Relaxed structures from a DFT study of P at the coincidence interface of Rh(111) with O-terminated α-quartz SiO2(0001)

They can include metastable forms and reference structures, such as a clean host or a free molecule. Learned potentials proposed many of the starting structures, and made any amorphous part.

A periodic cell (O48PRh92Si20), relaxed in r2SCAN with the first 25 atoms held:
161
Lattice="9.4058 2.3273 0 -6.7184 6.982 0 1.2485 0.1723 25.9086" pbc="T T T"
Si 6.759 2.801 22.11
Si -1.368 5.138 22.058
Si 3.538 5.823 22.062
Si 2.086 1.313 22.208
O 3.373 4.377 22.746
O -1.417 3.805 22.944
O 6.399 4.162 22.872
O -1.533 6.417 23.088
O -4.511 6.906 23.083
O 6.554 1.607 23.213
O 1.36 2.375 23.244
O 3.611 6.901 23.314
Rh -2.983 6.443 24.559
Rh 3.714 4.147 24.734
Rh -0.254 1.803 24.829
Rh 5.121 1.808 24.815
Rh 1.062 4.144 24.845
Rh 6.403 4.155 24.824
Rh -0.327 6.392 24.82
Rh 5.032 6.444 24.834
Rh 1.053 8.769 24.837
Rh 3.719 8.832 24.817
Rh 2.431 1.874 24.937
Rh -1.655 4.065 24.865
Rh 2.333 6.461 24.858
Rh 2.512 0.868 1.035
Rh 3.827 3.2 1.025
Rh 6.521 3.212 1.03
Rh -2.92 5.525 1.039
Rh -0.215 5.518 1.022
Rh 5.143 5.527 1.04
Rh 1.158 7.865 1.038
Rh 3.848 7.858 1.047
Rh -0.192 0.853 1.092
Rh -1.559 3.201 1.091
Rh 1.161 3.208 1.102
Rh 2.482 5.518 1.1
Rh -1.542 7.838 1.107
Rh -0.196 2.405 3.245
Rh 2.494 2.404 3.237
Rh 7.863 2.398 3.225
Rh -4.234 4.744 3.218
Rh 3.837 4.731 3.24
Rh 6.526 4.725 3.247
Rh -5.572 7.059 3.237
Rh -0.202 7.052 3.236
Rh 5.182 2.402 3.26
Rh -1.552 4.725 3.251
Rh 1.144 4.74 3.25
Rh -2.877 7.056 3.265
Rh 2.488 7.054 3.264
Rh 1.153 1.629 5.431
Rh 3.837 1.628 5.441
Rh 6.523 1.63 5.437
Rh -2.891 3.951 5.425
Rh -0.196 3.962 5.423
Rh 2.496 3.956 5.427
Rh 5.177 3.957 5.436
Rh 7.869 3.951 5.426
Rh -4.228 6.282 5.435
Rh -1.54 6.284 5.429
Rh 1.156 6.291 5.433
Rh 3.833 6.288 5.441
Rh 2.494 8.612 5.435
Rh -0.187 0.853 7.614
Rh 2.482 0.86 7.628
Rh -1.53 3.177 7.604
Rh 1.145 3.192 7.618
Rh 3.838 3.186 7.621
Rh 6.539 3.176 7.63
Rh -2.896 5.517 7.599
Rh -0.179 5.52 7.596
Rh 2.497 5.515 7.639
Rh 5.19 5.514 7.621
Rh -1.534 7.834 7.635
Rh 1.166 7.842 7.637
Rh 3.83 7.833 7.632
Rh -0.188 2.389 9.75
Rh -1.578 4.722 9.737
Rh 2.503 2.4 9.801
Rh 5.187 2.41 9.77
Rh 1.19 4.734 9.826
Rh 3.834 4.749 9.78
Rh 6.518 4.708 9.808
Rh -0.188 7.039 9.78
Rh -2.9 7.055 9.779
Rh 5.17 7.075 9.798
Rh 7.874 2.378 9.853
Rh -5.566 7.038 9.859
Rh 2.491 7.055 9.903
Rh 3.85 1.602 11.886
Rh -2.876 3.951 11.9
Rh -0.24 4.006 11.866
Rh 5.176 3.97 11.927
Rh 7.846 3.953 11.941
Rh -1.553 6.234 11.855
Rh 1.205 1.638 12.002
Rh 6.515 1.656 11.956
Rh 2.537 3.976 11.994
Rh 3.852 6.319 11.986
Rh 2.502 8.635 12.024
Rh -4.208 6.308 12.087
Rh 1.117 6.297 12.05
P 0.365 2.904 13.6
O 5.173 1.401 13.692
O 3.876 3.64 13.717
O 5.639 5.921 13.685
O 2.458 8.726 14.003
O 0.484 6.364 14.095
O -0.823 2.09 14.349
O -3.64 6.201 14.27
Rh -1.578 6.498 14.314
Si 4.513 2.55 14.716
O 1.118 3.744 14.715
Si -3.506 4.668 14.84
Si 9.095 2.945 15.026
Si 1.198 5.361 15.13
O -1.9 4.734 15.392
O 2.695 5.845 15.406
O 1.083 1.146 15.601
O 5.696 3.197 15.607
O 3.57 1.743 15.76
O 8.136 2.567 16.244
O 5.107 6.525 16.156
O 0.389 5.3 16.527
Si 2.252 1.437 16.643
Si 3.633 6.148 16.691
Si 6.638 2.634 16.799
Si -1.099 4.781 16.861
O -0.57 8.15 17.247
O -1.194 3.289 17.427
O 3.151 7.426 17.544
O 2 2.721 17.59
O 3.602 4.829 17.608
O -4.463 7.104 17.582
O -1.663 5.872 17.9
O 6.596 3.619 18.065
Si 3.849 8.585 18.438
Si 2.632 3.89 18.504
Si -1.018 7.242 18.511
Si 7.309 4.953 18.608
O 9.324 2.471 19.001
O 6.156 5.991 18.989
O 1.4 4.701 19.138
O -2.207 7.955 19.321
O 0.263 6.995 19.467
O 3.531 3.348 19.711
O 4.64 7.992 19.696
O -1.137 2.337 19.874
Si 5.668 6.888 20.233
Si 9.099 3.352 20.342
Si 1.044 5.811 20.255
Si 4.347 2.159 20.409
O 5.816 2.643 20.815
O 1.176 1.34 20.878
O -2.483 5.294 20.91
O 2.377 6.299 21.018
O 4.933 5.93 21.273
O 0.077 5.186 21.36
O 8.278 2.646 21.534
O 3.581 1.644 21.723

A slab (O48PRh92Si20, net moment 4.5 μB), relaxed in r2SCAN with the first 25 atoms held:
161
Lattice="9.4058 2.3273 0 -6.7184 6.982 0 0 0 39.36" pbc="T T F"
Si 6.759 2.801 15.211
Si -1.368 5.138 15.159
Si 3.538 5.823 15.162
Si 2.086 1.313 15.308
O 3.373 4.377 15.846
O -1.417 3.805 16.044
O 6.399 4.162 15.973
O -1.533 6.417 16.189
O -4.511 6.906 16.183
O 1.36 2.375 16.344
O -0.164 8.589 16.314
O 3.611 6.901 16.414
Rh -2.983 6.443 17.659
Rh 3.714 4.147 17.835
Rh -0.254 1.803 17.93
Rh 5.121 1.808 17.916
Rh 1.062 4.144 17.946
Rh 6.403 4.155 17.924
Rh -0.327 6.392 17.92
Rh 5.032 6.444 17.935
Rh -5.687 6.505 17.917
Rh 1.053 8.769 17.938
Rh 2.431 1.874 18.037
Rh -1.655 4.065 17.965
Rh 2.333 6.461 17.959
O -1.009 1.523 6.526
O 3.762 2.566 6.522
O -4.145 4.895 6.54
O 0.378 6.112 6.501
O 3.198 3.738 7.468
O -4.7 6.044 7.517
O -0.066 7.272 7.526
O -1.518 2.645 7.562
Si 0.858 6.038 8.044
Si -0.591 1.414 8.087
Si 4.126 2.56 8.099
Si -3.801 4.83 8.12
O 2.368 6.277 8.49
O 0.896 1.685 8.586
O 5.584 2.909 8.637
O -2.352 5.138 8.698
O 3.456 1.509 9.123
O 8.156 2.642 9.066
O 0.229 5.003 9.106
O 4.897 6.104 9.116
Si 1.97 1.363 9.742
Si 6.691 2.545 9.749
Si 3.394 5.96 9.691
Si -1.219 4.815 9.793
O 3.216 4.478 10.315
O -4.935 6.85 10.319
O -0.269 8.047 10.334
O -1.294 3.298 10.352
O 3.125 7.01 10.892
O 1.786 2.401 10.975
O 6.607 3.579 10.987
O -1.405 5.822 11.044
Si -5.678 6.042 11.511
Si -2.097 2.58 11.569
Si 2.478 3.737 11.56
Si -0.883 7.244 11.599
O -3.243 3.576 12.082
O 1.358 4.684 12.221
O 2.532 9.228 12.166
O -2.122 8.008 12.302
O 3.556 3.381 12.707
O -4.618 5.713 12.672
O 0.303 7.035 12.678
O -1.086 2.246 12.791
Si -3.703 4.544 13.283
Si -0.312 0.957 13.398
Si 4.353 2.175 13.425
Si 1.047 5.783 13.367
O 5.796 2.666 13.923
O 1.147 1.295 13.987
O -2.453 5.268 13.987
O 2.384 6.27 14.119
O 4.922 5.984 14.359
O 0.096 5.159 14.495
O 8.267 2.674 14.642
O 3.553 1.64 14.726
Rh 5.074 3.373 20.045
Rh 7.77 3.383 20.048
Rh 1.031 5.692 20.044
Rh 1.056 1.028 20.119
Rh 3.757 1.039 20.054
Rh -3.014 3.374 20.059
Rh -0.313 3.373 20.116
Rh 2.403 3.378 20.121
Rh -4.315 5.701 20.072
Rh -1.672 5.695 20.061
Rh 3.727 5.69 20.124
Rh -0.295 8.009 20.128
Rh 2.403 8.04 20.058
Rh -1.64 2.572 22.277
Rh 1.047 2.578 22.29
Rh 3.737 2.572 22.258
Rh 6.425 2.576 22.284
Rh 9.105 2.571 22.258
Rh -2.988 4.914 22.256
Rh -0.307 4.899 22.289
Rh 2.389 4.91 22.283
Rh 5.077 4.902 22.268
Rh -4.326 7.227 22.271
Rh -1.629 7.23 22.293
Rh 1.043 7.225 22.274
Rh 3.733 7.227 22.298
Rh -0.295 1.801 24.472
Rh 2.397 1.797 24.477
Rh 5.076 1.797 24.479
Rh -1.644 4.128 24.474
Rh 1.045 4.13 24.476
Rh 3.733 4.119 24.465
Rh 6.419 4.126 24.467
Rh -5.671 6.458 24.472
Rh -2.982 6.455 24.475
Rh -0.298 6.453 24.484
Rh 2.39 6.458 24.476
Rh 5.078 6.454 24.48
Rh 1.045 8.784 24.475
Rh 1.043 1.027 26.672
Rh 3.732 1.028 26.682
Rh -2.986 3.351 26.66
Rh -0.297 3.351 26.683
Rh 2.388 3.364 26.671
Rh 5.081 3.355 26.669
Rh 7.77 3.356 26.673
Rh -4.328 5.677 26.68
Rh -1.641 5.683 26.679
Rh 1.045 5.685 26.678
Rh 3.739 5.684 26.68
Rh -0.293 8.012 26.697
Rh 2.396 8.007 26.663
Rh 5.08 4.9 28.848
Rh -1.628 2.591 28.856
Rh 1.055 2.575 28.856
Rh 3.725 2.579 28.857
Rh 6.425 2.58 28.86
Rh 9.115 2.582 28.852
Rh -2.977 4.909 28.855
Rh -0.299 4.901 28.868
Rh 2.387 4.892 28.851
Rh -4.333 7.242 28.862
Rh -1.646 7.237 28.872
Rh 1.043 7.229 28.859
Rh 3.731 7.235 28.855
Rh 5.089 1.911 31.036
Rh -1.664 4.135 31.013
Rh 6.423 4.138 31.013
Rh 3.752 4.159 31.004
Rh -5.68 6.427 31.008
Rh -3.065 6.389 31.036
Rh 5.069 6.447 31.007
Rh 2.392 6.461 31.013
Rh 1.046 8.78 31.019
Rh -0.362 1.76 31.088
Rh 2.46 1.761 31.124
Rh 1.053 4.192 31.094
Rh -0.232 6.436 31.055
P 1.023 2.571 32.629
Rh -1.682 7.261 32.867
